tetragonal BeGa2S4 (space group I-4) by HSEsol → theoretical band gap 3.8 eV
monoclinic Li3Sr2MnN4 (space group C2/c) by r2SCAN → formation energy -0.8 eV per atom
tetragonal CuMn2SnSe4 (space group I-42m) by PBE → volume 25 Å³ per atom
KOs2B2 (space group I4/mmm) by r2SCAN → volume 19 Å³ per atom
monoclinic Cu2Fe3O5 (space group C2/m) by r²SCAN+U → volume 11 Å³ per atom
trigonal CaMg4CdP4 (space group P-3m1) by r2SCAN → theoretical band gap 1.4 eV
rhombohedral Ti3Mo3Si2 (space group R32) by PBE → volume 15 Å³ per atom
orthorhombic NaLiTe (space group Pnma) by HSE06 → theoretical least direct gap 3.17 eV
monoclinic Li4ThGeN4 (space group P2_1/m) by HSE06 → theoretical least direct gap 2.83 eV
orthorhombic Sr2GeN2 (space group Cmce) by r2SCAN → net magnetic moment 0.0 μB per atom
WRuSn (space group F-43m) by HSE06 → theoretical band gap 0.4 eV
rhombohedral MgMo2O7 (space group R-3) by r2SCAN → energy above competing phases 15 meV/atom